DFT results

Task: estimate the PBE+D3(BJ) result for a neutral Te vacancy (VTe) (site 1 of 2) in MoSTe (P-3m1, trigonal) (36-atom supercell, elemental reference states).
Answer: E_form 2.03 eV

Q: What does GGA-PBEsol give for a neutral Si vacancy (site 7 of 9) in GeSi3 (P3m1) (36-atom cell, Si-rich) (remark: doubtful)?
A: The E_form is 3.25 eV.